First-principles data

Compound & Space group & Functional & Electron DOS effective mass [mₑ] & Effective density of states for electrons at T = 300 K [per cm³] & Energy distance from the lowest conduction band to the next [eV] & Hole effective mass [mₑ] & Hole DOS mass m$_{dh}$ [mₑ] & Valence band effective density of states N$_{v}$ at 300 K [per cm³] \\
\hline
C18H10F2N2O4 & P-1 & r2SCAN+rVV10 & 7.4 & 5e+20 & 0.01 & 7.8 & 9.0 & 6.8e+20 \\